formula & symmetry & system & functional & largest principal refractive index at 450 nm \\
\hline
Bi$_{2}$InO$_{7}$Ta & Imma & gap: G0W0, wavelength: 450, height: 90 & r²SCAN with the gap of G0W0@r²SCAN, with independent particles & 2.56 \\